DFT results

HSE06 hybrid DFT run on NiVO4 (nickel vanadium oxide) (C2/m), (001) facet, 12.0 Å thick film (remark: doubtful) finished: CBM depth below vacuum = 6.78 eV
mBEEF run on 6H-SiC (P63mc), Mo substituting for Si (site 3 of 3), 1 in 24 (remark: doubtful: it includes the strain energy of another functional's geometry) finished: substitutional energy = 4.18 eV
r2SCAN meta-GGA run on LaCuGa intermetallic (P-62m), (10-10) facet, 12.2 Å thick film finished: surface energy = 1.09 J/m²
HSE06 hybrid DFT run on Ti4VC2N3 (R3m), As_N (site 3 of 3), substitution level 1/12 finished: DOS near E_F (about ±0.4 eV) = 0.283 states/eV per atom
SevenNet-0 (machine-learned potential) run on CsRbY2Se4 (P-6m2) finished: VRH shear modulus G = 16.35 GPa, VRH Young's modulus = 42.14 GPa, single-crystal elastic constant C11 = 55.46 GPa, single-crystal elastic constant C12 = 22.88 GPa, single-crystal elastic constant C13 = 21.40 GPa, single-crystal elastic constant C33 = 56.38 GPa
r2SCAN meta-GGA run on Cd5ZnSTe5 (Pmm2), neutral Cd vacancy (site 2 of 5), 24-atom cell, from the pure elements finished: E_f = 2.93 eV
rev-vdW-DF2 run on ordered Hf0.5Zr0.5H2S2 (C2/m) finished: VRH shear modulus G = 11.76 GPa, VRH Young's modulus = 28.52 GPa, maximum phonon frequency at Γ (simulation cell) = 4312 cm⁻¹, Poisson's ratio (Hill) = 0.212
r2SCAN+D3(BJ) run on WVS2Te2 (P-6m2), In substituting for V, 1 in 4 finished: substitutional energy = 2.60 eV
EAM (force field) run on W4Mo3 intermetallic (C2/m) finished: incompressibility = 291 GPa
DFT (PBEsol) run on Y2C electride finished: DOS near E_F (about ±0.2 eV) = 0.930 states/eV per atom, average v_F = 2.275 10⁵ m/s
r2SCAN meta-GGA run on Co3PtNi2 intermetallic (P3m1), (11-20) facet, 7.7 Å thick film finished: surface energy = 2.11 J/m²
HSE06 hybrid DFT run on aragonite CaCO3 (Pnma), (001) surface, 4.0 Å film finished: valence band maximum below the vacuum level = 6.58 eV
DFT (PBEsol) run on In4Al3AsSb6 (Cm), As_i[0], 42-atom host supercell, chemical potentials taken from the elemental phases finished: E_f = 1.69 eV
r2SCAN meta-GGA run on Sc5AlN6 (scandium aluminum nitride) (Cmmm), (010) facet, 13.2 Å thick film finished: surface energy = 1.21 J/m²
DFT (PBEsol) run on Pd6AuAg intermetallic (P4/mmm), V_Pd[0] (next to 4 Ag and 8 Pd), 32-atom supercell finished: DOS near E_F (about ±0.4 eV) = 1.220 states/eV per atom
HSE06 hybrid DFT run on YCuSb2 (P4/nmm) finished: DOS near E_F (about ±0.2 eV) = 0.241 states/eV per atom